Simulation summary

ωB97M-V//ωB97X-D3(BJ) gives gaseous Pt(CO)(NCMe) (name: (acetonitrile)(carbonyl)platinum) (remark: not checked against measurements) an adiabatic electron affinity (the anion is rearranged) of 0.49 eV. PBE0-D3(BJ)//ωB97X-D3(BJ) gives gaseous Hf(CF3)(NMe2)3 (name: tris(dimethylamido)(trifluoromethyl)hafnium) (remark: not checked against measurements; the ion is at best metastable; a dipole-bound anion wouldn't show in this basis) an adiabatic electron affinity of -0.18 eV. PBE0-D3(BJ)//ωB97X-D3(BJ) gives gaseous BMe2Ph (name: dimethyl(phenyl)borane) (remark: not checked against measurements; more diffuse functions might bind the anion more) an adiabatic electron affinity of 0.17 eV and an anion vertical detachment energy of 0.31 eV. ωB97M-V//ωB97X-D3(BJ) gives gaseous Sc(NH2)(NEtMe) (name: amido(ethylmethylamido)scandium) (remark: not checked against measurements) an adiabatic electron affinity of 0.60 eV. ωB97M-V//ωB97X-D3(BJ) predicts that gaseous Cr(CO)4(OH2) (name: aquatetracarbonylchromium) (remark: not checked against measurements) has an adiabatic electron affinity of 0.99 eV and an anion vertical detachment energy of 1.60 eV. r2SCAN-D4//ωB97X-D3(BJ) gives gaseous W(CO)5(PMe3) (name: pentacarbonyl(trimethylphosphine)tungsten) (remark: not checked against measurements; more diffuse functions might bind the anion more) an adiabatic electron affinity of 0.51 eV and an anion vertical detachment energy of 0.47 eV. ωB97M-V//ωB97X-D3(BJ) gives gaseous ZrF3(AsH3) (name: (arsine)trifluorozirconium) (remark: not checked against measurements) an adiabatic electron affinity (the anion is in loosely held pieces) of 0.89 eV. CCSD(T)//ωB97X-D3(BJ) predicts that gaseous TiF2(NMe2) (name: (dimethylamido)difluorotitanium) (remark: not checked against measurements; a ground state's spin is unsure; this method's vertical and adiabatic electronic energies are in an impossible order, so at least one is poor) has an adiabatic electron affinity of 0.41 eV. r2SCAN-D4//ωB97X-D3(BJ) gives gaseous MoCl(NCMe) (name: (acetonitrile)chloromolybdenum) (remark: not checked against measurements; a ground state's spin is unsure; the ion may have a lower form) an adiabatic electron affinity (the anion is rearranged) of 1.54 eV. B2GP-PLYP-D3(BJ)//ωB97X-D3(BJ) gives gaseous Hf(NHMe)(NMe2)3 (name: tris(dimethylamido)(methylamido)hafnium) (remark: not checked against measurements; the ion is at best metastable) an adiabatic electron affinity of -0.72 eV and an anion vertical detachment energy of 0.25 eV. B2GP-PLYP-D3(BJ)//ωB97X-D3(BJ) predicts that gaseous IrCp(CO)(NCMe) (name: (acetonitrile)(carbonyl)(cyclopentadienyl)iridium) (remark: not checked against measurements; the ion may have a lower form) has an adiabatic electron affinity of 0.49 eV. CCSD(T)//ωB97X-D3(BJ) predicts that gaseous Ti(O)H (name: hydridooxotitanium) has an adiabatic electron affinity of 1.17 eV.